First-principles data

Formula	Symmetry	System	Theory	Remark	Result
intermetallic Ti2Ru3RhAl2	Pmm2	tungsten substitutional on ruthenium (W_Ru) (next to 2 Al, 2 Rh, 4 Ru and 6 Ti), site fraction 1/12	DFT-r2SCAN	-	unit-cell parameter a 3.047 Å; lattice constant b 4.262 Å; unit-cell edge length c 8.593 Å; average distance from the dopant site to its 14 nearest neighbors 2.825 Å; relative change in volume per atom 0.734 %
CdNiC2O6	R-3	lithium substitutional on nickel (Li_Ni), site fraction 1/7	DFT-HSE06	-	net spin magnetisation per cell 11 Bohr magnetons; maximum atom-resolved spin moment 1.727 Bohr magnetons
strontium nickel germanide SrNiGe2	R-3m	neutral germanium antisite on the nickel site (Ge_Ni), 32-atom supercell	r2SCAN+rVV10	-	electronic DOS in a window of about ±0.4 eV centered on the Fermi energy 0.300 states/eV per atom
Ga4S3Te3	Cm	sheet, 2 layers	r2SCAN+D3(BJ)+SOC	-	work function Φ 4.96 eV
AuBi	-	(110) film, about 10 Å thick	optB88-vdW	-	electronic DOS in a window of about ±0.2 eV centered on the Fermi energy 0.621 states/eV per atom
Ba2ZrPdO6	Fm-3m	neutral O vacancy, 40-atom cell, from the pure elements	DFT (LDA)	doubtful: it includes the strain energy of another functional's geometry	defect formation enthalpy ΔHf 3.05 eV
intermetallic Au8Ag3Ga2	Cmmm	neutral silver vacancy (V_Ag) (12-fold site), vs. pure elements, 26 atoms/cell	DFT-PBEsol	-	defect formation enthalpy ΔHf 0.65 eV
Pt5SiBi	P4/mmm	-	DFT-r2SCAN	-	unit-cell parameter a 3.987 Å; unit-cell edge length c 7.380 Å
V2Mn3Al	P4/mmm	Ti substituting for Mn (next to 6 Mn and 8 V), 1 in 12	DFT-r2SCAN	doubtful: it includes the strain energy of another functional's geometry	substitution energy E_sub 0.98 eV
As5Te7I	P1	Si substituting for As (site 1 of 5), 1 in 10	MACE-MPA-0+D3(BJ) (machine-learned potential)	-	substitution energy E_sub 0.25 eV
Ag2RhCl6	R-3	sheet, 2 layers	rVV10	-	work function Φ 6.90 eV
In5Sb2PS3	Pmm2	-	TM	-	calculated VBM–CBM gap 0.28 eV
SrZrGeO5	C2/c	neutral Sr vacancy, 32-atom cell, from the pure elements	DFT-HSE06	doubtful: it includes the strain energy of another functional's geometry	defect formation enthalpy ΔHf 10.36 eV
In4Ga4As7Sb	Pm	-	DFT-HSE06	-	calculated maximum bandgap in the neighbourhood of the Fermi energy 0.217 eV; calculated energy of the lowest unoccupied state relative to the highest occupied state 0.217 eV
YAl2	I41/amd	-	SOGGA	-	electronic DOS in a window of about ±0.4 eV centered on the Fermi energy 0.532 states/eV per atom
calcium cobalt palladium germanide CaCoPdGe2	I-4m2	neutral palladium antisite on the cobalt site (Pd_Co), 25-atom supercell	r2SCAN+rVV10	-	electronic DOS in a window of about ±0.4 eV centered on the Fermi energy 0.454 states/eV per atom; spin polarization P close to the Fermi level 0.86 %; net spin magnetisation per cell 5.418 Bohr magnetons; maximum atom-resolved spin moment 1.367 Bohr magnetons